Relaxed structures from a DFT study of a free-standing (001) film of 6 cation layers cut from polar orthorhombic (Pca21) Hf0.5Zr0.5O2; polar axis c, Hf and Zr in alternate planes, 1×2 cell, with 2 × (OH⁻ added on the positive face and H⁺ added on the negative face), doped with 2 Ga for Hf and 1 O vacancy per 53 Å² cell

They can include metastable forms, forms that only their symmetry keeps from distorting, and reference structures, such as a clean host or a free molecule. Many lattices were held, and may come from another functional. Learned potentials proposed many of the starting structures, and made any amorphous part.

A film (2 Ga, 4 H, 10 Hf, 49 O and 12 Zr atoms), relaxed in r2SCAN+rVV10:
77
Lattice="5.0381 0 0 -0.0032 10.4978 0 0 0 30.2" pbc="T T F"
H 1.449 1.838 6.98
O 2.076 1.197 7.347
O 2.643 4.124 7.397
H 3.411 4.734 7.351
O 4.645 5.935 8.024
O 0.576 8.555 8.112
O 0.247 3.149 8.249
O 4.345 0.525 8.615
Zr 3.502 2.382 8.635
Hf 1.147 4.852 8.711
Hf 1.134 10.377 8.747
Zr 4.018 7.654 8.817
O 2.32 6.432 9.682
O 2.725 9.129 9.713
O 2.642 3.806 9.941
O 2.14 1.244 9.961
O 0.346 4.573 10.624
O 4.644 7.152 10.63
O 0.399 9.762 10.673
O 4.471 2.026 10.765
Hf 3.662 0.172 11.081
Zr 1.454 8.002 11.095
Zr 1.262 2.717 11.245
Hf 3.58 5.307 11.16
O 2.294 6.54 12.338
O 2.771 9.177 12.324
O 2.272 1.262 12.445
O 2.686 3.945 12.444
O 4.635 0.564 13.049
O 4.614 5.811 13.038
O 0.46 8.423 13.062
O 0.396 3.206 13.157
Zr 3.725 7.634 13.641
Zr 3.673 2.341 13.678
Hf 1.313 5.01 13.706
Hf 1.34 10.23 13.653
O 2.717 3.794 14.943
O 2.305 6.417 14.892
O 2.731 9.055 14.902
O 2.287 1.138 14.968
O 4.635 7.119 15.544
O 0.351 9.751 15.519
O 4.621 1.872 15.583
O 0.377 4.515 15.58
Hf 3.683 0.094 16.211
Zr 1.343 2.699 16.194
Hf 3.648 5.336 16.171
Zr 1.345 7.981 16.154
O 2.29 6.547 17.418
O 2.716 9.199 17.446
O 2.302 1.305 17.533
O 2.709 3.941 17.454
O 4.629 5.841 18.023
O 0.392 8.483 18.048
O 4.666 0.579 18.085
O 0.361 3.203 18.072
Hf 1.285 4.977 18.656
Zr 3.721 7.634 18.661
Zr 3.692 2.363 18.776
Hf 1.347 10.253 18.783
O 2.603 3.791 19.939
O 2.28 6.386 19.889
O 2.698 8.958 19.926
O 2.37 1.112 20.12
O 0.212 4.448 20.564
O 4.701 7.022 20.642
O 0.324 9.66 20.592
O 4.731 1.804 20.662
Ga 3.774 0.062 20.946
Ga 1.235 2.812 20.931
Zr 3.456 5.333 21.19
Zr 1.456 7.892 21.176
O 2.328 3.543 22.36
O 2.429 6.632 22.406
O 2.797 9.733 22.361
H 3.328 9.406 23.093
H 1.925 3.696 23.22

A film (2 Ga, 4 H, 10 Hf, 49 O and 12 Zr atoms), relaxed in r2SCAN+rVV10:
77
Lattice="5.0381 0 0 -0.0032 10.4978 0 0 0 30.2" pbc="T T F"
H 1.489 1.866 7.001
O 2.113 1.228 7.379
O 2.677 4.159 7.436
H 3.444 4.77 7.39
O 4.677 5.968 8.058
O 0.598 8.594 8.135
O 0.28 3.182 8.287
O 4.375 0.562 8.663
Zr 3.534 2.419 8.672
Hf 1.179 4.887 8.747
Zr 4.048 7.688 8.849
Hf 1.166 10.411 8.779
O 2.351 6.469 9.713
O 2.752 9.162 9.74
O 2.169 1.279 9.993
O 2.676 3.842 9.982
O 0.38 4.608 10.657
O 4.674 7.189 10.665
O 0.43 9.791 10.704
O 4.502 2.065 10.804
Hf 3.696 0.208 11.108
Zr 1.487 8.037 11.128
Hf 3.614 5.342 11.197
Zr 1.295 2.752 11.28
O 2.802 9.214 12.35
O 2.328 6.576 12.369
O 2.306 1.295 12.476
O 2.726 3.98 12.498
O 4.672 0.597 13.075
O 4.656 5.847 13.056
O 0.498 8.461 13.115
O 0.436 3.238 13.186
Zr 3.712 2.372 13.707
Hf 1.336 5.04 13.747
Zr 3.755 7.668 13.665
Hf 1.379 10.272 13.692
O 2.347 6.44 14.917
O 2.77 9.09 14.925
O 2.343 1.174 14.989
O 2.766 3.82 15.033
O 4.695 1.891 15.574
O 0.406 4.551 15.597
O 4.666 7.143 15.553
O 0.405 9.802 15.601
Zr 1.379 2.728 16.237
Hf 3.68 5.362 16.225
Zr 1.378 7.99 16.152
Hf 3.719 0.171 16.259
O 2.347 6.606 17.428
O 2.755 9.224 17.449
O 2.333 1.352 17.536
O 2.746 4.013 17.658
O 0.346 3.211 18.016
O 4.729 5.93 17.988
O 0.407 8.52 18.07
O 4.666 0.674 18.184
Zr 3.731 7.628 18.627
Hf 1.35 10.28 18.661
Hf 1.228 4.926 18.807
Zr 3.752 2.55 19.002
O 2.312 6.384 19.919
O 2.725 8.992 19.921
O 2.361 1.017 20.011
O 4.76 4.316 20.188
O 2.271 3.644 20.275
O 4.75 7.053 20.707
O 0.35 9.637 20.698
O 4.669 1.764 20.87
Ga 3.648 5.516 20.957
Ga 1.36 2.268 21.09
Zr 1.521 7.93 21.2
Zr 3.586 10.394 21.257
O 2.547 6.136 22.403
O 2.325 1.52 22.542
O 2.615 9.117 22.464
H 1.791 1.061 23.197
H 3.007 6.419 23.199

A film (2 Ga, 4 H, 10 Hf, 49 O and 12 Zr atoms), relaxed in r2SCAN+rVV10:
77
Lattice="5.0381 0 0 -0.0032 10.4978 0 0 0 30.2" pbc="T T F"
H 1.45 1.851 6.981
O 2.073 1.215 7.363
O 2.635 4.148 7.42
H 3.402 4.759 7.374
O 4.635 5.956 8.043
O 0.559 8.581 8.127
O 0.238 3.171 8.274
O 4.334 0.551 8.649
Zr 3.491 2.407 8.657
Hf 1.137 4.876 8.733
Zr 4.007 7.675 8.836
Hf 1.125 10.4 8.766
O 2.31 6.456 9.704
O 2.713 9.151 9.725
O 2.128 1.27 9.975
O 2.634 3.832 9.966
O 0.338 4.598 10.644
O 4.633 7.175 10.651
O 0.393 9.783 10.695
O 4.46 2.053 10.789
Hf 3.653 0.196 11.093
Zr 1.447 8.024 11.115
Hf 3.573 5.33 11.184
Zr 1.251 2.741 11.266
O 2.765 9.197 12.334
O 2.289 6.562 12.363
O 2.264 1.284 12.452
O 2.681 3.969 12.478
O 4.623 0.588 13.069
O 4.614 5.832 13.055
O 0.453 8.442 13.084
O 0.392 3.229 13.178
Zr 3.661 2.367 13.694
Hf 1.304 5.029 13.736
Zr 3.721 7.651 13.658
Hf 1.332 10.256 13.664
O 2.306 6.43 14.919
O 2.728 9.075 14.901
O 2.28 1.168 14.96
O 2.713 3.815 15
O 0.359 9.771 15.542
O 4.625 1.897 15.585
O 0.365 4.54 15.6
O 4.627 7.132 15.574
Hf 3.668 0.123 16.197
Zr 1.321 2.731 16.231
Hf 3.647 5.351 16.218
Zr 1.351 7.987 16.159
O 2.715 9.214 17.433
O 2.297 1.325 17.486
O 2.304 6.567 17.451
O 2.716 3.976 17.559
O 0.393 8.494 18.041
O 4.636 0.619 18.065
O 0.37 3.227 18.129
O 4.666 5.847 18.072
Zr 3.734 7.627 18.665
Hf 1.302 10.273 18.686
Zr 3.671 2.407 18.811
Hf 1.32 5.001 18.794
O 2.367 6.432 19.944
O 2.697 9.04 19.902
O 2.279 1.102 19.963
O 2.61 3.778 20.149
O 0.248 4.45 20.637
O 4.765 7.092 20.615
O 0.284 9.665 20.622
O 4.659 1.807 20.652
Ga 3.74 5.45 20.943
Ga 1.219 2.711 20.971
Zr 3.538 0.034 21.195
Zr 1.528 7.973 21.199
O 2.186 1.904 22.396
O 2.644 6.182 22.371
O 2.559 9.268 22.418
H 1.653 1.597 23.135
H 3.059 6.359 23.219

A film (2 Ga, 4 H, 10 Hf, 49 O and 12 Zr atoms), relaxed in r2SCAN+rVV10:
77
Lattice="5.0381 0 0 -0.0032 10.4978 0 0 0 30.4" pbc="T T F"
H 1.753 1.812 6.99
O 2.379 1.172 7.362
O 2.951 4.104 7.429
H 3.72 4.713 7.386
O 4.948 5.909 8.035
O 0.877 8.53 8.152
O 0.547 3.128 8.271
O 4.641 0.494 8.634
Zr 3.801 2.36 8.662
Hf 1.452 4.829 8.733
Zr 4.305 7.626 8.821
Hf 1.437 10.362 8.769
O 2.619 6.411 9.699
O 3.026 9.105 9.744
O 2.435 1.23 9.975
O 2.939 3.781 9.982
O 0.651 4.553 10.647
O 4.943 7.127 10.628
O 0.717 9.758 10.709
O 4.776 2.001 10.751
Hf 3.97 0.153 11.095
Zr 1.732 7.982 11.116
Hf 3.893 5.292 11.183
Zr 1.535 2.696 11.281
O 2.569 6.508 12.347
O 2.577 1.246 12.428
O 3.057 9.157 12.352
O 2.984 3.927 12.492
O 4.915 5.792 13.029
O 4.935 0.55 13.063
O 0.676 8.432 13.095
O 0.622 3.23 13.207
Hf 1.653 5.015 13.644
Hf 1.678 10.208 13.568
Zr 3.914 2.301 13.781
Zr 3.986 7.571 13.758
O 2.543 1.007 14.9
O 2.645 6.258 14.872
O 2.725 8.923 14.985
O 2.704 3.692 15.082
O 4.9 1.825 15.547
O 4.988 7.053 15.507
Ga 1.404 2.729 16.12
Ga 1.451 8.023 16.141
Zr 3.733 0.21 16.397
Zr 3.744 5.426 16.418
O 0.458 4.36 16.548
O 0.438 9.64 16.48
O 2.163 1.546 17.392
O 2.205 6.77 17.364
O 2.741 9.323 17.63
O 2.77 4.126 17.8
O 4.501 0.989 18.214
O 4.569 6.251 18.173
Hf 1.174 10.385 18.539
Hf 1.19 5.158 18.601
Zr 3.404 7.783 18.939
Zr 3.316 2.488 19.023
O 0.082 8.834 19.213
O 5.031 3.666 19.334
O 1.775 1.305 19.974
O 1.951 6.558 19.953
O 2.339 9.32 20.113
O 2.275 4.034 20.419
O 4.078 1.817 20.909
O 4.299 7.008 20.881
Zr 0.62 2.933 21.241
Zr 0.852 8.332 21.289
Hf 3.154 5.563 21.48
Hf 2.911 0.15 21.563
O 4.647 9.776 21.748
O 4.646 4.392 22.133
O 1.76 1.728 22.637
O 1.913 6.626 22.683
O 2.006 9.284 22.671
H 2.244 7.34 23.255
H 1.333 1.342 23.41

A film (2 Ga, 4 H, 10 Hf, 49 O and 12 Zr atoms), relaxed in r2SCAN+rVV10:
77
Lattice="5.0381 0 0 -0.0032 10.4978 0 0 0 30.4" pbc="T T F"
H 1.655 1.956 7
O 2.264 1.325 7.411
O 2.812 4.253 7.44
H 3.579 4.863 7.373
O 4.832 6.073 7.998
O 0.676 8.762 8.122
O 0.402 3.278 8.286
Zr 3.653 2.549 8.707
Hf 1.308 4.991 8.735
Hf 1.3 0.039 8.826
O 4.498 0.702 8.818
Zr 4.158 7.775 8.8
O 2.482 6.577 9.654
O 2.873 9.273 9.71
O 2.28 1.429 10.027
O 2.81 3.96 10.005
O 0.53 4.72 10.634
O 4.82 7.295 10.597
O 0.587 9.917 10.764
O 4.619 2.233 10.924
Hf 3.836 0.339 11.113
Zr 1.624 8.134 11.087
Hf 3.776 5.438 11.189
Zr 1.43 2.893 11.353
O 2.541 6.729 12.286
O 2.923 9.331 12.328
O 2.428 1.419 12.488
O 2.834 4.145 12.551
O 4.873 5.934 12.985
O 4.797 0.701 13.075
O 0.603 8.505 13.121
O 0.565 3.45 13.349
Ga 1.48 5.19 13.522
Zr 3.879 7.654 13.633
Hf 1.489 10.328 13.621
Zr 3.846 2.486 13.739
O 2.328 6.3 14.817
O 2.46 1.145 14.939
O 2.831 9.027 14.894
O 2.844 3.721 15.212
O 4.848 1.879 15.546
O 4.713 6.973 15.528
O 0.447 9.772 15.552
Ga 1.44 2.667 16.021
Zr 1.391 7.963 16.023
Zr 3.782 0.194 16.165
Hf 3.697 5.28 16.303
O 0.489 4.232 16.706
O 2.314 6.61 17.348
O 2.151 1.488 17.443
O 2.694 9.284 17.412
O 2.861 4.034 17.85
O 0.28 8.626 18.03
O 4.625 6.081 18.086
O 4.57 0.857 18.153
Hf 1.266 10.359 18.525
Hf 1.23 5.042 18.556
Zr 3.618 7.718 18.658
Zr 3.435 2.4 18.972
O 4.912 3.885 19.678
O 2.214 6.424 19.866
O 2.447 9.09 19.897
O 2.021 1.133 19.984
O 2.332 3.789 20.382
O 4.66 6.857 20.648
O 4.337 1.657 20.864
O 4.994 9.497 20.872
Hf 3.654 5.213 21.09
Zr 1.315 7.932 21.196
Hf 3.237 10.417 21.285
Zr 0.824 2.776 21.376
O 4.818 4.162 22.326
O 2.304 6.193 22.389
O 2.347 9.096 22.479
O 2.051 1.454 22.568
H 2.478 6.331 23.324
H 1.784 1.052 23.4

A film (2 Ga, 4 H, 10 Hf, 49 O and 12 Zr atoms), relaxed in r2SCAN+rVV10:
77
Lattice="5.0381 0 0 -0.0032 10.4978 0 0 0 30.4" pbc="T T F"
H 1.39 1.811 7.017
O 2.017 1.166 7.378
H 3.354 4.704 7.415
O 2.587 4.09 7.464
O 4.59 5.882 8.029
O 0.495 8.513 8.156
O 0.185 3.105 8.278
O 4.278 0.491 8.658
Zr 3.44 2.35 8.68
Hf 1.073 4.807 8.757
Zr 3.942 7.591 8.835
Hf 1.073 10.341 8.769
O 2.253 6.377 9.707
O 2.662 9.085 9.691
O 2.068 1.209 9.992
O 2.572 3.763 10.02
O 0.273 4.532 10.67
O 4.567 7.093 10.653
O 0.353 9.737 10.701
O 4.415 2.002 10.763
Hf 3.61 0.146 11.078
Zr 1.391 7.945 11.082
Hf 3.506 5.25 11.227
Zr 1.187 2.676 11.296
O 2.712 9.139 12.275
O 2.237 6.507 12.365
O 2.222 1.251 12.475
O 2.62 3.909 12.575
O 4.552 0.555 13.048
O 0.381 8.368 12.995
O 4.561 5.737 13.097
O 0.315 3.125 13.214
Zr 3.664 7.585 13.604
Hf 1.26 10.185 13.57
Zr 3.593 2.312 13.78
Hf 1.211 4.909 13.841
O 2.596 8.95 14.783
O 2.251 1.009 14.988
O 2.233 6.327 14.955
O 2.537 3.636 15.157
O 0.211 9.707 15.352
O 4.572 7.129 15.527
O 0.202 4.367 15.652
O 4.568 1.765 15.75
Ga 3.665 0.025 15.861
Ga 1.267 2.427 15.998
Zr 1.258 8.067 16.061
Zr 3.609 5.33 16.247
O 2.806 9.592 17.261
O 2.297 6.858 17.458
O 1.934 1.756 17.687
O 2.671 4.305 17.848
O 4.798 6.145 17.933
O 0.437 8.903 17.912
Zr 3.757 7.96 18.376
Hf 1.366 0.044 18.755
Zr 3.347 2.717 19.01
Hf 1.378 5.517 18.96
O 4.61 1.058 19.103
O 4.993 3.984 19.7
O 2.817 9.278 19.715
O 2.87 6.743 19.907
O 2.282 1.403 20.295
O 2.47 4.113 20.434
O 0.432 6.615 20.551
O 0.459 9.508 20.596
Hf 3.893 0.141 21.064
Hf 4.021 5.334 21.152
Zr 1.878 8.132 21.195
Zr 1.151 2.937 21.73
O 4.784 1.575 22.03
O 2.908 9.409 22.284
O 2.803 6.504 22.424
O 0.06 4.417 22.465
H 3.412 2.423 23.112
O 2.487 2.708 23.092
H 2.831 6.451 23.383

A film (2 Ga, 4 H, 10 Hf, 49 O and 12 Zr atoms), relaxed in r2SCAN+rVV10:
77
Lattice="5.0381 0 0 -0.0032 10.4978 0 0 0 30.5" pbc="T T F"
H 1.758 1.962 7.01
O 2.376 1.325 7.399
H 3.69 4.867 7.406
O 2.923 4.255 7.462
O 4.928 6.063 8.035
O 0.823 8.707 8.178
O 0.525 3.272 8.294
O 4.621 0.668 8.745
Zr 3.775 2.533 8.706
Hf 1.426 0.024 8.809
Hf 1.413 4.982 8.762
Zr 4.272 7.768 8.839
O 2.584 6.563 9.737
O 3.003 9.262 9.735
O 2.412 1.401 10.011
O 2.915 3.948 10.016
O 4.909 7.293 10.65
O 0.6 4.703 10.651
O 4.751 2.177 10.846
O 0.727 9.931 10.754
Hf 3.969 0.316 11.093
Zr 1.717 8.12 11.129
Hf 3.853 5.444 11.244
Zr 1.533 2.88 11.321
O 3.072 9.313 12.331
O 2.559 6.695 12.42
O 2.584 1.399 12.465
O 2.938 4.104 12.551
O 4.923 5.943 13.021
O 0.701 8.597 13.045
O 4.911 0.663 13.165
O 0.656 3.32 13.234
Hf 1.681 10.355 13.558
Zr 4.006 7.756 13.673
Zr 3.927 2.47 13.784
Hf 1.589 5.155 13.853
O 2.422 1.191 14.974
O 2.757 6.439 15.025
O 2.772 9.111 14.962
O 2.874 3.794 15.074
O 0.096 7.288 15.354
O 0.494 4.573 15.582
O 4.782 1.878 15.666
Ga 4.185 5.744 15.995
Zr 1.489 2.79 16.16
Ga 1.588 8.046 16.178
Zr 3.704 0.181 16.404
O 0.446 9.679 16.531
O 2.197 1.284 17.494
O 1.78 6.768 17.593
O 2.747 9.134 17.564
O 4.286 5.904 17.836
O 1.934 3.743 17.986
O 4.497 0.917 18.305
Hf 1.092 10.177 18.533
Zr 3.36 7.538 18.818
Hf 0.912 5.28 18.853
Zr 3.134 2.295 19.172
O 0.024 8.594 19.171
O 4.588 3.769 19.711
O 2.203 6.33 20.023
O 1.688 1.059 20.057
O 2.294 9.058 20.071
O 4.73 6.342 20.474
O 2.092 3.71 20.624
O 4.032 1.494 20.985
Hf 3.43 5.064 21.316
Zr 0.926 7.971 21.262
Zr 0.563 2.603 21.444
Hf 2.899 10.308 21.565
O 4.512 9.203 21.739
O 4.62 3.975 22.464
O 2.208 6.254 22.505
O 1.712 1.34 22.731
O 1.904 9.014 22.652
H 2.373 6.568 23.399
H 1.329 0.885 23.49

A film (2 Ga, 4 H, 10 Hf, 49 O and 12 Zr atoms), relaxed in r2SCAN+rVV10:
77
Lattice="5.0381 0 0 -0.0032 10.4978 0 0 0 30.4" pbc="T T F"
H 1.643 1.961 7.002
O 2.251 1.331 7.418
O 2.796 4.261 7.446
H 3.562 4.872 7.38
O 4.815 6.082 8.004
O 0.658 8.772 8.129
O 0.387 3.285 8.295
Zr 3.636 2.559 8.714
Hf 1.291 5 8.741
Hf 1.284 0.048 8.834
O 4.482 0.712 8.83
Zr 4.141 7.783 8.806
O 2.465 6.586 9.659
O 2.856 9.282 9.716
O 2.264 1.439 10.034
O 2.794 3.969 10.011
O 0.514 4.73 10.641
O 4.802 7.305 10.603
O 0.572 9.927 10.774
O 4.601 2.244 10.936
Hf 3.819 0.348 11.12
Zr 1.607 8.142 11.092
Hf 3.76 5.447 11.196
Zr 1.413 2.902 11.359
O 2.525 6.738 12.291
O 2.907 9.339 12.333
O 2.409 1.427 12.493
O 2.816 4.153 12.557
O 4.856 5.942 12.992
O 4.778 0.708 13.083
O 0.587 8.513 13.127
O 0.549 3.457 13.357
Ga 1.462 5.196 13.531
Zr 3.862 7.663 13.638
Hf 1.472 10.336 13.626
Zr 3.828 2.494 13.744
O 2.311 6.309 14.822
O 2.441 1.155 14.943
O 2.814 9.037 14.899
O 2.826 3.732 15.215
O 4.695 6.983 15.534
O 4.828 1.889 15.552
O 0.43 9.782 15.558
Ga 1.422 2.675 16.023
Zr 1.373 7.973 16.027
Zr 3.764 0.203 16.169
Hf 3.68 5.289 16.307
O 0.473 4.242 16.708
O 2.132 1.497 17.447
O 2.297 6.619 17.352
O 2.676 9.293 17.416
O 2.844 4.043 17.853
O 0.264 8.634 18.032
O 4.607 6.088 18.092
O 4.552 0.865 18.158
Hf 1.247 10.367 18.53
Hf 1.213 5.05 18.559
Zr 3.602 7.727 18.66
Zr 3.417 2.408 18.975
O 4.895 3.894 19.68
O 2.197 6.434 19.869
O 2.431 9.099 19.9
O 2.005 1.142 19.987
O 2.316 3.798 20.385
O 4.643 6.868 20.652
O 4.32 1.667 20.868
O 4.98 9.508 20.867
Hf 3.638 5.222 21.091
Zr 1.299 7.941 21.198
Hf 3.222 10.426 21.286
Zr 0.807 2.785 21.379
O 4.802 4.172 22.328
O 2.288 6.202 22.391
O 2.332 9.105 22.481
O 2.034 1.461 22.57
H 2.461 6.338 23.326
H 1.763 1.054 23.398

A film (2 Ga, 4 H, 10 Hf, 49 O and 12 Zr atoms), relaxed in r2SCAN+rVV10:
77
Lattice="5.0381 0 0 -0.0032 10.4978 0 0 0 30.3" pbc="T T F"
H 2.073 1.847 6.977
H 3.311 5.349 7.424
O 2.62 4.752 7.754
O 2.328 1.613 7.877
O 0.113 3.801 7.958
O 4.871 6.701 7.957
O 4.961 9.67 7.995
Zr 3.645 3.106 8.908
Hf 0.986 5.386 8.929
Hf 1.123 0.266 9.078
Zr 4.127 8.176 9.069
O 2.393 9.26 9.576
O 4.886 1.666 9.914
O 2.51 6.686 9.936
O 2.371 4.109 10.189
O 2.346 1.491 10.437
O 4.91 4.356 10.408
O 5.008 6.975 10.53
O -0.002 9.683 10.628
Zr 1.52 8.139 11.286
Hf 3.528 5.509 11.431
Zr 1.224 2.886 11.471
Hf 3.785 0.598 11.559
O 2.436 9.738 12.252
O 4.435 2.535 12.362
O 2.731 7.065 12.542
O 2.225 4.299 12.672
O 1.996 1.617 13.033
O 4.866 5.716 13.02
O 0.405 8.416 13.019
O 4.463 0.378 13.515
Hf 1.272 10.151 13.908
Zr 4.056 7.488 14.147
Zr 3.629 2.216 14.29
Hf 1.244 5.053 14.285
O 2.927 5.896 14.969
O 2.525 8.72 15.01
O 4.949 3.77 15.18
O 2.23 0.821 15.411
O 2.409 3.499 15.441
O 0.037 9.11 15.478
O 0.326 6.505 15.584
O 4.635 1.278 15.962
Ga 3.613 10.144 16.089
Ga 1.34 7.976 16.424
Zr 1.128 2.425 16.621
Zr 3.704 5 16.656
O 2.629 6.823 17.263
O 2.891 9.447 17.636
O 4.681 3.284 17.771
O 2.25 4.124 17.96
O 0.528 8.617 18.126
O 2.052 1.44 18.16
O 4.816 5.905 18.244
Zr 3.766 7.73 18.629
Hf 1.455 10.199 19.15
Zr 3.525 2.477 19.227
Hf 1.189 5.092 19.446
O 4.73 0.79 19.512
O 2.606 6.474 19.991
O 2.907 8.976 20.057
O 0.022 3.566 20.419
O 2.543 3.829 20.571
O 2.414 1.07 20.753
O 0.513 9.151 20.864
O 0.217 6.233 21.056
Hf 3.975 10.319 21.434
Zr 1.883 7.748 21.486
Hf 4 4.804 21.84
Zr 1.274 2.592 21.942
O 5 1.197 22.458
O 2.983 9.007 22.569
O 2.555 6.047 22.732
O 0.449 4.138 22.93
O 3.002 3.13 22.989
H 1.828 5.476 23.073
H 3.672 2.514 23.323

A film (2 Ga, 4 H, 10 Hf, 49 O and 12 Zr atoms), relaxed in r2SCAN+rVV10:
77
Lattice="5.0381 0 0 -0.0032 10.4978 0 0 0 30.6" pbc="T T F"
H 3.157 6.016 6.978
H 1.598 2.066 7.188
O 2.523 2.307 7.306
O 2.538 6.395 7.611
O 0.034 3.861 8.102
O 0.027 0.766 8.188
Zr 3.891 2.345 8.692
Zr 1.149 5.224 8.924
Ga 3.377 7.523 8.947
O 0.051 6.942 8.952
Ga 1.229 10.419 9.218
O 2.599 9.114 9.489
O 2.664 3.915 9.902
O 2.365 1.209 9.984
O 2.38 6.521 10.195
O 4.69 1.928 10.702
O 0.282 9.672 10.664
O 0.362 4.654 10.798
Hf 3.675 0.16 11.317
Zr 1.403 2.78 11.282
Zr 1.197 7.899 11.376
Hf 3.614 5.349 11.453
O 4.387 7.255 11.579
O 2.634 9.204 12.379
O 2.316 1.316 12.54
O 2.724 3.894 12.574
O 2.116 6.45 12.641
O 4.663 0.558 13.121
O 0.424 3.185 13.189
O 0.486 8.473 13.418
O 4.502 5.647 13.47
Zr 3.717 7.578 13.746
Zr 3.726 2.372 13.84
Hf 1.378 10.266 13.849
Hf 1.317 4.965 13.92
O 2.799 9.07 15.013
O 2.373 1.142 15.085
O 2.758 3.785 15.137
O 2.31 6.416 15.109
O 4.717 1.832 15.64
O 4.648 7.137 15.72
O 0.423 4.485 15.777
O 0.449 9.804 15.769
Hf 3.711 5.364 16.335
Zr 1.371 7.966 16.296
Hf 3.715 0.096 16.371
Zr 1.381 2.671 16.37
O 2.368 1.298 17.631
O 2.347 6.549 17.607
O 2.751 9.177 17.589
O 2.804 3.953 17.758
O 0.411 3.146 18.118
O 4.739 5.895 18.133
O 0.393 8.475 18.234
O 4.668 0.645 18.263
Hf 1.339 4.962 18.846
Zr 3.724 7.584 18.837
Hf 1.34 10.262 18.827
Zr 3.747 2.431 19.037
O 2.276 1.062 20.122
O 2.311 6.375 20.132
O 2.67 8.997 20.07
O 4.964 4.21 20.194
O 2.452 3.796 20.506
O 0.209 9.594 20.826
O 4.594 1.714 20.912
O 4.719 6.925 20.889
Hf 3.737 5.257 21.422
Zr 1.461 7.963 21.377
Hf 3.436 10.465 21.37
Zr 0.924 2.917 21.626
O 2.508 9.186 22.6
O 2.267 1.558 22.676
O 4.837 4.132 22.717
O 2.28 6.264 22.669
H 2.131 1.245 23.576
H 2.34 6.369 23.622

A film (2 Ga, 4 H, 10 Hf, 49 O and 12 Zr atoms), relaxed in r2SCAN+rVV10:
77
Lattice="5.0381 0 0 -0.0032 10.4978 0 0 0 30.8" pbc="T T F"
H 2.89 0.519 7.002
H 3.392 4.99 7.654
O 2.681 4.33 7.759
O 2.682 0.868 7.874
O 0.355 9.223 8.378
O 0.218 3.3 8.465
O 4.703 6.355 8.496
Zr 3.496 2.607 8.915
Zr 1.084 5.083 9.038
Ga 1.551 10.282 9.219
Ga 4.318 8.018 9.275
O 2.918 9.152 10.013
O 2.236 1.259 10.207
O 2.224 6.485 10.163
O 2.61 3.86 10.267
O 4.599 1.914 10.684
O 0.257 4.563 10.904
O 0.515 9.851 11.02
O 4.635 7.297 11.05
Hf 3.752 0.195 11.46
Zr 1.271 2.748 11.491
Hf 3.579 5.467 11.462
Zr 1.464 8.038 11.459
O 2.351 1.369 12.723
O 2.295 6.619 12.748
O 2.796 9.255 12.688
O 2.703 4.032 12.751
O 4.709 0.707 13.293
O 0.391 3.277 13.375
O 4.64 5.895 13.357
O 0.479 8.52 13.463
Zr 3.676 2.467 14.003
Hf 1.328 5.079 14.013
Zr 3.744 7.698 13.983
Hf 1.376 10.317 13.965
O 2.32 1.213 15.25
O 2.751 9.137 15.247
O 2.726 3.872 15.315
O 2.313 6.478 15.26
O 4.66 1.92 15.832
O 0.358 4.579 15.843
O 4.644 7.19 15.873
O 0.379 9.851 15.885
Hf 3.675 0.19 16.534
Zr 1.326 2.766 16.507
Hf 3.678 5.421 16.524
Zr 1.347 8.055 16.48
O 2.316 1.399 17.8
O 2.32 6.643 17.779
O 2.711 9.277 17.781
O 2.754 4.047 17.937
O 0.348 3.269 18.247
O 4.713 5.992 18.301
O 4.631 0.742 18.433
O 0.35 8.576 18.395
Hf 1.3 5.054 19.028
Zr 3.688 7.68 19.015
Hf 1.304 10.36 19.002
Zr 3.709 2.518 19.193
O 2.235 1.157 20.298
O 2.278 6.469 20.307
O 2.63 9.089 20.251
O 4.923 4.287 20.359
O 2.411 3.888 20.681
O 0.167 9.678 21.005
O 4.556 1.801 21.078
O 4.689 7.007 21.058
Hf 3.4 0.059 21.546
Hf 3.702 5.342 21.593
Zr 1.425 8.054 21.558
Zr 0.889 2.999 21.795
O 2.252 6.351 22.843
O 2.47 9.279 22.779
O 2.232 1.645 22.853
O 4.806 4.22 22.885
H 2.086 1.322 23.747
H 2.305 6.443 23.798

A film (2 Ga, 4 H, 10 Hf, 49 O and 12 Zr atoms), relaxed in r2SCAN+rVV10:
77
Lattice="5.0381 0 0 -0.0032 10.4978 0 0 0 30.2" pbc="T T F"
H 3.509 5.083 7.011
O 2.811 4.425 7.169
O 3.289 0.97 7.276
H 4.887 10.272 7.288
O 0.518 9.66 7.653
O 0.403 3.323 7.872
O 4.843 6.461 7.863
Ga 2.011 0.016 8.222
Zr 3.634 2.641 8.29
Zr 1.177 5.084 8.412
Ga 3.905 7.665 8.857
O 2.934 9.209 9.31
O 2.377 6.591 9.464
O 2.249 1.304 9.587
O 2.643 3.928 9.672
O 4.608 1.976 10.145
O 0.313 4.646 10.287
O 4.618 7.269 10.557
O 0.468 9.845 10.567
Hf 3.75 0.24 10.865
Zr 1.308 2.768 10.859
Hf 3.598 5.411 10.94
Zr 1.402 8.131 10.876
O 2.325 1.376 12.117
O 2.247 6.601 12.105
O 2.792 9.255 12.06
O 2.692 4.01 12.174
O 4.659 0.703 12.745
O 0.369 3.289 12.751
O 4.589 5.867 12.811
O 0.485 8.494 12.921
Zr 3.669 2.467 13.415
Hf 1.309 5.077 13.42
Zr 3.708 7.7 13.373
Hf 1.351 10.328 13.357
O 2.291 1.221 14.647
O 2.289 6.493 14.642
O 2.737 9.151 14.628
O 2.703 3.884 14.718
O 4.631 1.939 15.247
O 0.341 4.589 15.25
O 4.608 7.205 15.278
O 0.366 9.872 15.292
Hf 3.653 0.197 15.93
Zr 1.309 2.774 15.913
Hf 3.655 5.433 15.919
Zr 1.318 8.068 15.863
O 2.295 1.405 17.197
O 2.29 6.65 17.165
O 2.687 9.282 17.169
O 2.732 4.054 17.334
O 0.33 3.273 17.651
O 4.684 5.996 17.699
O 4.606 0.747 17.833
O 0.327 8.581 17.788
Hf 1.277 5.063 18.423
Zr 3.662 7.688 18.402
Hf 1.279 10.366 18.396
Zr 3.686 2.526 18.592
O 2.609 9.097 19.641
O 2.212 1.165 19.692
O 2.256 6.478 19.697
O 4.901 4.298 19.756
O 2.388 3.898 20.076
O 0.147 9.689 20.396
O 4.532 1.811 20.474
O 4.666 7.017 20.453
Hf 3.378 0.067 20.938
Zr 1.403 8.062 20.948
Hf 3.68 5.353 20.988
Zr 0.866 3.009 21.192
O 2.209 1.655 22.246
O 2.227 6.362 22.235
O 2.448 9.287 22.17
O 4.782 4.23 22.281
H 2.069 1.338 23.143
H 2.285 6.461 23.189
